Within PBEsol, W substituting for Sn in IrSn2 [Fm-3m] (1-in-16 replacement) (remark: doubtful) is found to have a substitution energy E_sub of 0.7 eV. Within SevenNet-0 (machine-learned potential), Cl substituting for Se in HfGeSe [P4/nmm] (1-in-16 replacement) is found to have a substitution energy E_sub of 0.2 eV. Within LDA, Cl substituting for S (site 4 of 4) in TaWV2S8 [P-6m2] (1 in 24) (remark: doubtful: it includes the strain energy of another functional's geometry) is found to have a substitution energy E_sub of 0.7 eV. Within HSE06, Ru substituting for Zr in reidite (zirconium(IV) silicate) [I4_1/a] (1-in-4 replacement) (remark: doubtful: it includes the strain energy of another functional's geometry) is found to have a substitution energy E_sub of 10.3 eV. S substituting for As (site 3 of 4) in ordered Ga0.75Al0.25As0.875Sb0.125 [Pmm2] (1-in-14 replacement) was studied in PBEsol, where its substitution energy E_sub equals 0.2 eV. Within r2SCAN, Pt substituting for Ir in IrAg2Zn5 [C2/m] (1 in 4) is found to have a substitution energy E_sub of -0.6 eV. Within PET-OMAD-S (machine-learned potential), Ga substituting for Ge in SrCd2Ge2 [I4/mmm] (1 in 10) is found to have a substitution energy E_sub of -0.2 eV. Within r2SCAN, Pt substituting for Au in AuCu5Zn2 [Pbam] (1-in-4 replacement) is found to have a substitution energy E_sub of -0.8 eV. Ag substituting for Mg in Ba2MgH6 [Fm-3m] (1-in-8 replacement) was studied in PET-OMat-S+D3(BJ) (machine-learned potential), where its substitution energy E_sub equals 2.3 eV. Zn substituting for As in BaRh2SnAs [I4mm] (1-in-5 replacement) was studied in r2SCAN, where its substitution energy E_sub equals 1.3 eV. Within r2SCAN, Ba substituting for Ce (21-fold site) in CeNiB4 [I4/mmm] (1-in-4 replacement) is found to have a substitution energy E_sub of 3.0 eV. Within r²SCAN+D3(BJ)-ATM, Ti substituting for Nb (site 2 of 4) in VNb4O12 [P1] (1-in-8 replacement) is found to have a substitution energy E_sub of -0.4 eV.